DFT results

The Mo_C defect in cubic diamond (carbon) (q = +1, S = 1/2, n_def = 1 × 10²⁰ cm⁻³, no scattering by free electrons or holes) was studied in HSE06 (partly with r²SCAN force constants) + T-matrix and Boltzmann transport (remark: the same calculation in r2SCAN missed its lab check on dopants that give free carriers; leaves out scattering by the defect's spin or reorientation; rough, as its electronic state depends on the k-points), where its lattice thermal conductivity at 200 K equals 334 W/(m K), its lattice thermal conductivity at 400 K equals 361 W/(m K) and its lattice thermal conductivity at 600 K equals 360 W/(m K). Within TASK on r²SCAN+rVV10 geometries, a shorted capacitor of wurtzite Al0.67Sc0.33N (0001) between Pt(111) electrodes (8 cation planes thick, ordered alloy with zigzag chains of the rarer cation, fcc Pt strained to fit the film, abrupt single-domain model, with Al in place of all the outermost cations at its top interface) (remark: not checked against measurements) is found to have a difference between the polarities in the two interfaces' mean electron barrier (polarized up minus down) of -0.26 eV.